DFT results

compound & symmetry & case & theory & remark & thermopower at 300 K for a doping level of 1e+18 cm⁻³ [uV/K] & thermopower at 300 K for a doping level of 1e+19 cm⁻³ [uV/K] & thermopower at 300 K for a doping level of 1e+20 cm⁻³ [uV/K] & thermopower at 300 K for a doping level of 1e+21 cm⁻³ [uV/K] \\
\hline
anti-Ruddlesden-Popper Ca$_{4}$Sb$_{2}$O & - & valence-band holes & HSE06 + SOC & - & 424 & 232 & 82 & 21 \\
CaCdPb & P$\bar{6}$2m & free carriers (electrons) & r2SCAN + SOC & The undoped crystal's own electrons and holes change the coefficient by 10 μV/K or more up to 10²¹ per cm³ at 300 K, up to 10²¹ at 600 K and up to 10²¹ at 900 K, and the second set's often at heavier doping and lower temperature too. Those values hang on the overlap, and on giving electrons and holes the same relaxation time. r2SCAN can close a real gap. HSE06 gives these bands no gap & -28 & -28 & -26 & -14 \\
GeAs$_{2}$Se$_{4}$ & R$\bar{3}$m & free carriers (electrons) & r2SCAN + SOC & The undoped crystal's own electrons and holes change the coefficient by 10 μV/K or more up to 10¹⁸ per cm³ at 600 K and up to 10¹⁹ at 900 K, and the second set's often at heavier doping and lower temperature too. Those values hang on the gap, and on giving electrons and holes the same relaxation time. r2SCAN usually makes a gap too narrow. HSE06 gives these bands a gap of 0.75 eV & -441 & -256 & -108 & -58 \\
calcium hexafluoroplatinate & R$\bar{3}$ & valence-band holes & HSE06 + SOC & The holes are so heavy that they may hop rather than move in bands, which the calculation assumes & 828 & 629 & 431 & 234 \\